Calculated properties

| Crystal | Symmetry | Theory | Result |
|---|---|---|---|
| Sc₆Zn₅Ge | No. 65 | DFT-r2SCAN | d_NN(Sc–Zn) 2.78 Å; d_NN(Sc–Ge) 2.87 Å |
| Sr₂LaPaO₆ | No. 14 | DFT-r2SCAN | energy spacing of the two uppermost valence bands 0.00 eV |